Computed values

RuMnP₂ (P2₁/m) / PBEsol / density of states within about 0.2 eV of the Fermi level: 0.577 states/eV per atom